Calculated properties

[r2SCAN meta-GGA] Mo8B3 (P4), (100) surface: surface energy γ = 2.97 J/m2
[DFT (PBEsol)] hexagonal vanadium disilicide(0001): surface energy γ = 2.41 J/m2
[r2SCAN meta-GGA] cubic Ca₆Sn₂NF(111) (Fm3̄m): surface energy γ = 0.74 J/m2
[r2SCAN meta-GGA] triclinic NaPb₂LaSnSe₅(21̄0) (P1): surface energy γ = 0.29 J/m2
[r2SCAN meta-GGA] CaSe (P63/mmc), (10-10) surface: surface energy γ = 0.69 J/m2
[r2SCAN meta-GGA] monoclinic lithium metaborate(111̄) (C2/m): surface energy γ = 0.19 J/m2
[r2SCAN meta-GGA] Tl2Cd3Te4 (Ibam), (011) surface: surface energy γ = 0.22 J/m2
[r2SCAN meta-GGA] tetragonal TlAuS(110) (P4₂/nmc): surface energy γ = 0.20 J/m2
[r2SCAN meta-GGA] cubic PtBe₂Al(311) (Fm3̄m): surface energy γ = 1.30 J/m2
[r2SCAN meta-GGA] orthorhombic SmNiB₄(111) (Cmmm), treated as non-magnetic: surface energy γ = 1.74 J/m2
[r2SCAN+rVV10] tetragonal Ta₂W₃Ge₂Si₈(107) (I4/mmm): surface energy γ = 2.42 J/m2
[r2SCAN meta-GGA] zinc rhodate spinel(100) (remark: may be polar): surface energy γ = 1.91 J/m2
[r2SCAN meta-GGA] orthorhombic Tc₈RhGe(010) (Amm2): surface energy γ = 2.22 J/m2
[r2SCAN meta-GGA] hexagonal Zn₃BeAl₈O₁₆(0001) (P6₃mc) (remark: may be polar): surface energy γ = 2.06 J/m2
[r2SCAN meta-GGA] tetragonal TlNi₄O₈(121) (I4/m): surface energy γ = 1.06 J/m2
[r2SCAN meta-GGA] tetragonal Ba₂WO₅(110) (P4mm) (remark: perhaps lowered by a distortion): surface energy γ = 0.74 J/m2
[r2SCAN meta-GGA] tetragonal HfTaCo(111) (P4/mbm), treated as non-magnetic: surface energy γ = 2.53 J/m2
[r2SCAN+rVV10] monoclinic HfSnS₃(120) (P2₁/c): surface energy γ = 0.42 J/m2
[r2SCAN meta-GGA] cubic TaMo₃(110) (Fm3̄m): surface energy γ = 3.04 J/m2
[r2SCAN meta-GGA] monoclinic MgSiBP₃(310) (Cc): surface energy γ = 0.92 J/m2
[r2SCAN meta-GGA] monoclinic BaPbLa₂Ga₂O₈(001) (P2₁): surface energy γ = 0.92 J/m2
[r2SCAN meta-GGA] rhombohedral Mn₄GeSi₃(011̄2) (R3): surface energy γ = 1.56 J/m2
[r2SCAN meta-GGA] MgGeN2 (I-42d), (001) surface (remark: may be polar): surface energy γ = 2.61 J/m2
[r2SCAN+rVV10] monoclinic Ti₂Ta₂Ga₅Sb₃(110) (P2): surface energy γ = 1.36 J/m2